- CoCuNiSn (Amm2), 1 + 1 superlattice: DFT (LDA) density of states within about 0.4 eV of the Fermi level 0.905 states/eV per atom, largest spin moment on one atom 0.000 μB
- RbZnP (P63/mmc): HSEsol calculated band gap 1.43 eV